First-principles data

Task: estimate the HSE06-D3(BJ)//r²SCAN+rVV10 result for the etch step (*Si)2(*SiH)Si(NH2) + HF(g) + H2O(g) → (*Si)(*SiH)SiF(NH2) + *SiH + H2O(g) (HF breaking the Si-Si back bond, with H2O as the proton's relay) on (100)-oriented silicon (2×1 surface, 1 NH<sub>2</sub> + 1 H on each dimer, all NH<sub>2</sub> on one side of the dimer row) (1.18 nm² slab model) (remark: not checked against measurements; a better way to the gas may need less).
Answer: desorption energy of the gaseous product 0.34 eV

Q: What does rev-vdW-DF2//r²SCAN+rVV10 give for the etch step (*O)2SiF(OH) + HF(g) + HF(g) → (*O)SiF2(OH) + *OH + HF(g) (HF breaking the Si-O back bond, with a second HF as the proton's relay) on α-quartz SiO2(0001) with 9.7 geminal silanols per nm² (1.44 nm² cell) (remark: not checked against measurements; a better way to the gas may need less)?
A: The desorption energy of the gaseous product is 0.50 eV.

Task: estimate the RPBE//r²SCAN+rVV10 result for the reaction Si2H6(g) + Cl* → SiH3* + SiH3Cl(g) (exchange with a surface group; the two bonds swap partners) at a surface Ge atom next to Si on Cl-covered Si(001)-2×1 (2.36 nm² cell) (remark: not checked against measurements; includes a rearrangement after desorption).
Answer: desorption energy of the gaseous product -1.18 eV

Task: estimate the ωB97M-V//r²SCAN+rVV10 result for the etch step *OH + *OH → *O + H2O(g) (H2O forming from OH and a neighbouring OH; once the site has reacted with 2 HCl) on bare alpha-Al<sub>2</sub>O<sub>3</sub>(0001) (A = 1.37 nm² per surface cell) (remark: not checked against measurements).
Answer: desorption energy of the gaseous product 1.36 eV

Q: What does r²SCAN+rVV10 give for the reaction O-H* + Hf(NEt2)4 → O-Hf(NEt2)3* + HNEt2 (first ligand exchange) on hydroxylated monoclinic-phase HfO<sub>2</sub> (-111), OH site density 2.3 per nm² terminal plus 2.3 per nm² bridging (lateral cell area of 1.31 nm²) (remark: not checked against measurements; includes a rearrangement after desorption)?
A: The desorption energy of the gaseous product is -0.34 eV.

Task: estimate the RPBE//r²SCAN+rVV10 result for the reaction N-H* + SiMe3(NEt2) → N-SiMe3* + HNEt2 (first ligand exchange) on β-Si<sub>3</sub>N<sub>4</sub>(0001) surface with 6.0 NH<sub>2</sub>/nm² and 6.0 NH/nm² (lateral cell area of 1.50 nm²) (remark: not checked against measurements; includes a rearrangement after desorption; the by-product is still bonded).
Answer: desorption energy of the gaseous product -2.86 eV